DFT results

atomic H on the (0001) facet of Ru precovered with 3.1 N,N′-dimethylacetamidinate ligands per square nanometre, 1.59 nm² cell, Me-amd: N,N'-dimethylacetamidinate; optB88-vdW//rev-vdW-DF2 (remark: the same calculation in rev-vdW-DF2 missed its lab check on clean surfaces); formation energy relative to H₂(g): -0.52 eV
Mo(NH₃)P/β-Mo₂N(001) (mixed Mo/N termination); rev-vdW-DF2 (remark: this method missed its lab check); E_f (vs. Mo(s), NH₃(g), PH₃(g), H₂(g)): -2.00 eV
interstitial H near the interface of nitrided SiO2 on Si(110), 5.1 Å into the amorphous SiO2 from interface 2, bonded to 1 O at charge +1, bonded to 1 Si at charge -1, Fermi level at the VBM of Si, against H2 molecules; hybrid DFT (HSE06) (remark: one site in one model; not checked against measurements); ΔEf, charge state 0: 2.30 eV
Ti(CH3NCH2)(N(CH3)2)3 adsorbed on Si/Ti-terminated C54-TiSi2(131) (axes a < b < c); r2SCAN+rVV10//rev-vdW-DF2 (remark: the same calculation in rev-vdW-DF2 missed its lab check); E_f (vs. Ti(s), CH₄(g), NH₃(g), H₂(g)): 3.55 eV
NH₂NH on Cp-precovered Rh(111) (1.3 Cp/nm²), surface cell area 1.57 nm²; r2SCAN+rVV10//rev-vdW-DF2 (remark: the same calculation in rev-vdW-DF2 missed its lab check on clean surfaces; the slab's lower magnetic state isn't used); formation energy relative to NH₃(g) and H₂(g): 0.66 eV
Al(CH2CHCH2)(N(CH3)2) adsorbed on Al-terminated NiAl(100); RPBE//rev-vdW-DF2 (remark: the same calculation in rev-vdW-DF2 missed its lab check); E_f (vs. Al(s), CH₄(g), NH₃(g), H₂(g)): 4.19 eV
SiCl₃ adsorbed on an IrSi(011) slab (axes b < a < c), Si-terminated and precovered with 10.2 P per nm², surface cell area 1.57 nm²; RPBE//rev-vdW-DF2 (remark: the same calculation in rev-vdW-DF2 missed its lab check on clean surfaces; the surface itself rearranges; an adsorbed state may be short-lived); E_form (ref. HCl(g), SiH₄(g), H₂(g)): -1.89 eV; shift in adsorption energy vs. the clean surface (positive if weaker): 0.79 eV
Ta(NH3)Cp(CO)4 adsorbed on N-terminated ε-TaN(10-11); optB88-vdW//rev-vdW-DF2 (remark: the same calculation in rev-vdW-DF2 missed its lab check); energy of formation from Ta(s), CH₄(g), H₂O(g), NH₃(g) and H₂(g): 8.07 eV
Al(CH3)2 adsorbed on Al-terminated θ-CuAl2(001) precovered with 3.8 (Cp) per nm², 1.83 nm² cell; r2SCAN+rVV10//rev-vdW-DF2 (remark: the same calculation in rev-vdW-DF2 missed its lab check on clean surfaces; the surface itself rearranges; an adsorbed state may be short-lived; the search may have missed a lower arrangement of the layer); formation energy relative to Al(s), CH₄(g) and H₂(g): 1.68 eV
CC(O)CHC(C)O adsorbed on Al/Cu-terminated η2-CuAl(001) (axes b < c < a); r2SCAN+rVV10//rev-vdW-DF2 (remark: the same calculation in rev-vdW-DF2 missed its lab check); E_form (ref. CH₄(g), H₂O(g), H₂(g)): 7.75 eV
a Si vacancy near the interface of nitrided SiO2 on the polar faces of 4H-SiC, 1.3 Å into the 4H-SiC from interface 2, the C face, (000-1), of 4H-SiC against nitrided SiO2, at a site bonded to 2 C + 2 N, Fermi level at the VBM of 4H-SiC, against Si; DFT (r2SCAN) (remark: one site in one model; not checked against measurements); ΔEf, charge state -3: 11.84 eV; ΔEf, charge state -4: 15.40 eV
IrH(PF₃)₃ on Ir(111) with 5.0 preadsorbed P atoms per nm², surface cell area 1.61 nm²; r2SCAN+rVV10//rev-vdW-DF2 (remark: the same calculation in rev-vdW-DF2 missed its lab check on clean surfaces); E_f (vs. Ir(s), HF(g), PH₃(g), H₂(g)): -7.64 eV; shift in adsorption energy vs. the clean surface (positive if weaker): 1.96 eV
ZrCp2Cl adsorbed on Al-terminated D023-ZrAl3(110); RPBE//rev-vdW-DF2 (remark: the same calculation in rev-vdW-DF2 missed its lab check; some starts fell apart, so it may be short-lived); E_f (vs. Zr(s), CH₄(g), HCl(g), H₂(g)): 9.48 eV
V_O near the interface of orthorhombic HfO₂ with its (100) face on amorphous SiO₂, 3.0 Å into the orthorhombic HfO2 from interface 2, at a site bonded to 4 Hf, Fermi level at the VBM of orthorhombic HfO2, against O2 molecules; hybrid DFT (HSE06) (remark: one site in one model; not checked against measurements); ΔEf, charge state +1: 2.22 eV; ΔEf, charge state 0: 6.24 eV; ΔEf, charge state -1: 11.60 eV; ΔEf, charge state -2: 16.69 eV
Hf(CH3NCH2)(N(CH3)2)2Cp adsorbed on Si-terminated HfSi(210) (axes b < c < a); r2SCAN+rVV10//rev-vdW-DF2 (remark: the same calculation in rev-vdW-DF2 missed its lab check); E_f (vs. Hf(s), CH₄(g), NH₃(g), H₂(g)): 8.41 eV
SiClCH₃ on (010)-oriented NiSi with a mixed Ni/Si terminating layer (crystal axes chosen so that b < a < c); optB88-vdW//rev-vdW-DF2 (remark: the same calculation in rev-vdW-DF2 missed its lab check); E_f (vs. CH₄(g), SiH₄(g), HCl(g), H₂(g)): -1.81 eV